{"compound": "LuFe4P12", "space_group": "Im-3", "method": "PET-OMat-S (machine-learned potential)", "V/N [A^3/atom]": 13.8}